Formula  System  Theory  Remark  Result
β-Si3N4(0001) with 6.0 × 10¹⁴ Cl/cm² and 6.0 × 10¹⁴ NH/cm²  etch step (*N)SiCl3 + HCl(g) + H2O(g) → *NH + H2O(g) + SiCl4(g) (HCl breaking the last Si-N back bond, with H2O as the proton's relay; once the site has reacted with 2 HCl), 1.50 nm² surface cell  transition-state theory on HSE06-D3(BJ)//r2SCAN+rVV10 with a CCSD(T) cluster correction  r2SCAN+rVV10 missed its lab check on barriers; includes the strain of a crowded layer  log10 of the rate constant in s⁻¹ for reaction from the adsorbed state at 25 °C -18.4; log10 of the rate constant in s⁻¹ for reaction from the adsorbed state at 250 °C -6.0; log10 of the rate constant in s⁻¹ for reaction from the adsorbed state at 600 °C 0.6
amorphous SiO2 with a surface OH density of 4.1 nm⁻²  reaction O-H* + O-Al(OMe)2* → (O)2Al(OMe)* + MeOH (later ligand exchange; following O-H* + Al(OMe)3 → O-Al(OMe)2* + MeOH; the grafted Al is bonded to one O and one OH of the surface), 1.45 nm² supercell  transition-state theory on HSE06-D3(BJ)//r2SCAN+rVV10 with a ωB97M-V cluster correction  r2SCAN+rVV10 missed its lab check on barriers; one patch of a glass that a learned potential made; the products lie above the transition state  base-10 logarithm of the rate constant in s⁻¹ for crossing the activation barrier at 100 °C 11.7; base-10 logarithm of the rate constant in s⁻¹ for crossing the activation barrier at 200 °C 11.9; base-10 logarithm of the rate constant in s⁻¹ for crossing the activation barrier at 300 °C 12.1
GaN(000-1) surface with hydrogen adatoms  reaction AlCH3(g) + H* → AlH(CH3)* (insertion in a surface bond) at a surface N atom, 0.75 ML H coverage, 1.05 nm² surface cell  transition-state theory on r2SCAN+rVV10  not checked against measurements  log10 of the rate constant in s⁻¹ from the adsorbed state at 700 °C 9.5; log10 of the rate constant in s⁻¹ from the adsorbed state at 900 °C 10.2; log10 of the rate constant in s⁻¹ from the adsorbed state at 1100 °C 10.7
Br-terminated Si(111) (one Br per surface Si atom)  etch step (*Si)3SiBr + H2O(g) + H2O(g) → (*Si)3Si(OH) + HBr(g) + H2O(g) (H2O replacing Br, with a second H2O as the proton's relay), 1.15 nm² surface cell  transition-state theory on HSE06-D3(BJ)//r2SCAN+rVV10 with a ωB97M-V cluster correction  r2SCAN+rVV10 missed its lab check on barriers  log10 of the rate constant in s⁻¹ for reaction from the adsorbed state at 25 °C -19.5; log10 of the rate constant in s⁻¹ for reaction from the adsorbed state at 250 °C -8.0; log10 of the rate constant in s⁻¹ for reaction from the adsorbed state at 600 °C -2.1
bare (110) surface of GaP  etch step *GaCl2 + Cl2(g) → *GaCl2-Cl + Cl (on 1 P), where Cl is shared with Ga (Cl2 splitting its Cl-Cl bond; once the site has reacted with 2 Cl2), 1.25 nm² surface cell  transition-state theory on rev-vdW-DF2//r2SCAN+rVV10  not checked against measurements; a barrierless path may exist; a higher saddle may lie on the way; a lower path may exist; the molecule first splits at other atoms; the saddle covers only a later part of the step  log (base 10) of the forward rate constant in 1/s at 25 °C, with the barrier measured from the start of the path 7.6; log (base 10) of the forward rate constant in 1/s at 250 °C, with the barrier measured from the start of the path 9.7; log (base 10) of the forward rate constant in 1/s at 600 °C, with the barrier measured from the start of the path 10.8
hydroxylated β-Ga2O3(010), with 5.8 terminal OH and 5.8 bridging OH per nm²  reaction OH* + MeOH → OMe* + H2O (surface group's replacement), 1.37 nm² cell  transition-state theory on ωB97M-V//r2SCAN+rVV10  not checked against measurements; the barrier may be largely the molecule's release from another site; the products lie above the transition state  log10 of the rate constant in s⁻¹ from the adsorbed state at 400 °C 7.4
hydroxyl-terminated α-Al2O3(0001), 15.3 bridging OH per nm²  reaction O-AlMe(OiPr)* + O3 → O-AlMe(OCMe2-OOOH)* (oxidant's insertion; following O-H* + AlMe2(OiPr) → O-AlMe(OiPr)* + CH4; the grafted Al is bonded to one O and one OH of the surface), 1.37 nm² surface cell  transition-state theory on ωB97M-V//r2SCAN+rVV10  not checked against measurements; a barrierless path may exist; a higher saddle may lie on the way; a lower path may exist; a spin crossing wasn't calculated; an electron probably moves on adsorption; its electronic state is in doubt; one determinant describes ozone poorly; the surface has already gained unpaired spins  log10 of the rate constant in s⁻¹ from the adsorbed state at 100 °C -3.6; log10 of the rate constant in s⁻¹ from the adsorbed state at 200 °C -0.1; log10 of the rate constant in s⁻¹ from the adsorbed state at 300 °C 2.1; log10 of the rate constant in s⁻¹ from the adsorbed state at 400 °C 3.7
otherwise clean GaSb(110) surface  reaction CH3* + H* → CH4(g) (recombinative desorption) at two bonded surface atoms (Ga-CH3 and Sb-H), 1.58 nm² surface cell  transition-state theory on rev-vdW-DF2//r2SCAN+rVV10  r2SCAN+rVV10 missed its lab check on barriers  log₁₀ of the first-order rate constant for barrier crossing at 400 °C, in s⁻¹ 3.7; log₁₀ of the first-order rate constant for barrier crossing at 550 °C, in s⁻¹ 5.4; log₁₀ of the first-order rate constant for barrier crossing at 700 °C, in s⁻¹ 6.6